DFT results

We ran rev-vdW-DF2//r2SCAN+rVV10 on the reaction C5H7O2* + H2O → Hacac + OH* at a full inhibitor layer of acetylacetone (enol) (bound by Hacac + OH* → C5H7O2* + H2O; 3.3 per nm²) on amorphous HfO2 with 6.7 OH per nm² (1.19 nm² cell) (remark: r2SCAN+rVV10 missed its lab check on layers' densities and losses; one patch of a glass that a learned potential made; the gaseous product is hardly bound there) and found that its reaction energy (from the separated reactants to the adsorbed products) is 1.10 eV.